Simulation summary

[DD-r2SCANH] Ge5Si in C2, V_{Ge}^0 (site 2 of 6), calculated in a cell of 48 atoms: theoretical E_LUMO − E_HOMO = 0.154 eV
[HSE06 hybrid DFT] BiSn2LiSe4 in P2/m, Hf_{Bi}, 1 in every 4 substituted: theoretical E_LUMO − E_HOMO = 0.000 eV
[HSE06 hybrid DFT] RhInF6 in R-3, Co_{Rh}, 1 in every 4 substituted: theoretical E_LUMO − E_HOMO = 1.447 eV, net spin magnetic moment per cell = 4 Bohr magnetons, largest local spin magnetic moment μ_spin = 3.336 Bohr magnetons
[DFT (PBEsol)] AlGaIn2As4 in P3m1, In_{Ga}^0, calculated in a cell of 32 atoms: theoretical E_LUMO − E_HOMO = 0.027 eV